Simulation summary

* hcp Al (space group P63/mmc): RPBE (remark: without LO-TO splitting) highest zone-center phonon 294 cm-1
* Ta2MoRu3Si3 (space group #38): PET-OMAD-S (machine-learned potential) (remark: without LO-TO splitting) highest zone-center phonon 443 cm-1
* HgS2 (space group #205): DFT-PBE (remark: without LO-TO splitting) highest zone-center phonon 471 cm-1
* CsSnClI2 (space group Pmmm): revPBE (remark: without LO-TO splitting) highest zone-center phonon 102 cm-1
* ordered ZnSe0.4Te0.6 (space group #160): PET-MAD-S 1.6 (machine-learned potential) (remark: without LO-TO splitting) highest zone-center phonon 226 cm-1
* CaHf4O8 (space group #166): CHGNet 0.3.0 (machine-learned potential) (remark: doubtful: it relaxed to a cell whose proportions differ from the given one's by over 8%; without LO-TO splitting) highest zone-center phonon 425 cm-1
* MgLu2O4 (space group #139), under an applied pressure of 4.5 GPa: DFT-PBE (remark: doubtful; without LO-TO splitting) highest zone-center phonon 892 cm-1
* HfAu2 (space group #139), under an applied pressure of 8 GPa: DFT-PBE (remark: without LO-TO splitting) highest zone-center phonon 158 cm-1
* TiNbRu2 (space group #51): MACE-MPA-0 (machine-learned potential) (remark: without LO-TO splitting) highest zone-center phonon 274 cm-1
* HfZr2N3 (space group #139): MACE-MPA-0 (machine-learned potential) (remark: without LO-TO splitting) highest zone-center phonon 453 cm-1
* ordered PdSi0.25Ge0.75 (space group #6): MACE-MPA-0 (machine-learned potential) (remark: without LO-TO splitting) highest zone-center phonon 290 cm-1
* YAlO3 (space group #167): PET-OMat-S (machine-learned potential) (remark: without LO-TO splitting) highest zone-center phonon 739 cm-1